DFT results

Q: What does r2SCAN give for cubic YbNi₄Au (space group F4̄3m)?
A: The average Bader volume per Yb atom is 13.1 Å^3, the average Bader volume per Ni atom is 12.2 Å^3 and the average Bader volume per Au atom is 19.7 Å^3.

Task: estimate the r2SCAN result for monoclinic La₂Si₃O₉ (space group C2/m).
Answer: bulk elastic modulus 169 GPa

Q: What does HSE06 give for monoclinic RbV₂Br₆ (space group C2/m)?
A: The theoretical electronic band gap is 1.1 eV.

Task: estimate the r2SCAN result for Cu4Si (space group I4/m).
Answer: CIE L* 77, a* 11, colour coordinate b* 1 and chroma (C*_ab) 11

Q: What does r2SCAN give for monoclinic Y₆RhSe₃S₂ (space group C2/m)?
A: The ε_2^inter(0.5 eV) is 58, the ε_2^inter(0.75 eV) is 32, the ε_2^inter(1 eV) is 27, the ε_2^inter(1.25 eV) is 14, the ε_2^inter(1.5 eV) is 7.5 and the ε_2^inter(2 eV) is 6.3.

Q: What does r2SCAN+rVV10 shifted to the HSE06 gap give for monoclinic PdTeO₃ (space group C2/m)?
A: The n_∞ is 2.53, the high-frequency dielectric constant is 6.41, the 589 nm refractive index is 2.71, the long-wavelength Δn is 0.277, the Δn(589 nm) is 0.303 and the absorption threshold for vertical transitions at α = 1 μm⁻¹ is 2.93 eV.

Task: estimate the r2SCAN result for Lu4Zr3O12 (space group P1).
Answer: oxygen 2p occupation number per atom 4.9 and O 2p-band center vs. VBM (occupied states) -2.09 eV

Q: What does r2SCAN give for B2 NiZn?
A: The unscreened Drude plasma energy is 6.43 eV, the lowest volume plasmon energy E_p is 14.08 eV, the −ε_1/ε_2 at 633 nm is 0.49, the solar-weighted absorptance of an optically thick sample is 37 %, the visible light transmittance of a 10 nm film is 35 % and the average imaginary part of the interband relative permittivity (800–2500 nm) is 19.

Q: What does r2SCAN+U give for monoclinic LuCrO₂ (space group P2/c)?
A: The average volume per atom is 15 Å³ per atom.

Q: What does r2SCAN shifted to the HSE06 gap give for monoclinic BaBe₂H₆ (space group C2/c)?
A: The n (λ = 589 nm, E at 32° to a) is 1.90, the refractive index n along [010] at λ = 589 nm is 1.94 and the refractive index at 15° from [001] at a wavelength of 589 nm is 1.97.

Task: estimate the r2SCAN result for Ca2RhIr4B4 (space group Fmmm).
Answer: average imaginary part of the interband relative permittivity (800–2500 nm) 19

Q: What does r2SCAN+U give for Ba2Cu3O4Br2 (space group I4/mmm)?
A: The zz component of the Ba electric-field-gradient tensor in its principal axis system is -4.30 ×10²¹ V/m², the asymmetry parameter η of the Ba EFG tensor is 0.00, the Ba NQCC (absolute value) is 24.5 MHz, the maximum barium nuclear quadrupole resonance (NQR) frequency is 12.3 MHz, the zz component of the O electric-field-gradient tensor in its principal axis system is 8.61 ×10²¹ V/m² and the asymmetry parameter η of the O EFG tensor is 0.58.

Q: What does r2SCAN give for tetragonal Sr₂IrPd₃Sn₄ (space group P4̄m2)?
A: The ε_2^inter(0.5 eV) is 41, the ε_2^inter(0.75 eV) is 46, the ε_2^inter(1 eV) is 41, the ε_2^inter(1.25 eV) is 30, the ε_2^inter(1.5 eV) is 20 and the ε_2^inter(2 eV) is 10.

Q: What does HSE06 give for SrMnCoP2 (space group I-4m2)?
A: The theoretical electronic band gap is 0.0 eV.

Task: estimate the r2SCAN+rVV10 result for monoclinic C₁₁H₁₄BrNO₃ (space group P2₁).
Answer: electron DOS mass m_de 15 m_0, conduction band effective density of states N_c at 300 K 1.5e+21 per cm³, energy offset of the second conduction band from the first 0.00 eV, hole effective mass 19 m_0, m_dh* 14 m_0 and effective DOS N_v (T = 300 K) 1.3e+21 per cm³

Task: estimate the r2SCAN result for tetragonal Sc₃RhAl₂ (space group P4/mmm).
Answer: Drude plasma frequency 3.87 eV, square root of the mean-square Fermi velocity 4.94 ×10⁵ m/s, resistivity–mean free path product (ρλ) 17.0 ×10⁻¹⁶ Ω m², lowest free-carrier plasma energy 3.20 eV, maximum plasma frequency 4.16 eV and resistivity × MFP along the best axis 14.5 ×10⁻¹⁶ Ω m²

Q: What does r2SCAN give for tetragonal Ni₂Zn₃ (space group P4/mmm)?
A: The average Bader volume per Ni atom is 12.1 Å^3 and the average Bader volume per Zn atom is 12.0 Å^3.

Q: What does HSE06 give for cubic La₃Ga₅O₁₂ (space group Ia3̄d)?
A: The theoretical minimum direct band gap is 4.77 eV and the theoretical band gap including spin-orbit coupling is 4.77 eV.

Task: estimate the r2SCAN+SOC result for triclinic C₁₂H₁₈O₂S (space group P1̄).
Answer: energy separation of the spin-split valence bands 0.00 meV, linear spin-splitting coefficient for holes 0.00 eV Å, spin splitting of the conduction band 0.00 meV and conduction-band spin-splitting coefficient α 0.00 eV Å

Q: What does r2SCAN give for orthorhombic La₂Rh₂Ag (space group Immm)?
A: The average Bader volume per La atom is 21.9 Å^3, the average Bader volume per Rh atom is 23.1 Å^3 and the average Bader volume per Ag atom is 22.2 Å^3.

Task: estimate the r2SCAN result for tetragonal LaZrIn₆ (space group P4/mmm) (remark: metallic, and in good metals electrons carry most of the heat).
Answer: bulk modulus divided by modulus of rigidity 2.28, speed of longitudinal sound waves 3.67 km s⁻¹, shear-wave speed c_s 1.93 km s⁻¹, mean sound velocity v_m 2.16 km s⁻¹, Debye temperature 221 K and κ_min 0.50 W/mK

Q: What does r2SCAN give for tetragonal V₂MoCo (space group P4/mmm)?
A: The elastic constant C11 is 350 GPa, the elastic constant C12 is 153 GPa, the elastic constant C13 is 147 GPa, the elastic constant C33 is 370 GPa, the elastic constant C44 is 92.7 GPa and the elastic constant C66 is 118 GPa.

Task: estimate the r2SCAN result for hexagonal ScZrCS (space group P6₃mc).
Answer: average Bader volume per Sc atom 9.9 Å^3, average Bader volume per Zr atom 12.5 Å^3, average Bader volume per C atom 16.7 Å^3 and average Bader volume per S atom 22.5 Å^3

Q: What does r2SCAN+rVV10 give for cubic Ca₃LaSb₃ (space group P2₁3)?
A: The modulus of elasticity in shear is 28.1 GPa, the Young's modulus E is 70.1 GPa, the Poisson ratio is 0.25, the ρ is 4.79 g/cc, the bulk modulus is 46.3 GPa and the universal elastic anisotropy index is 0.23.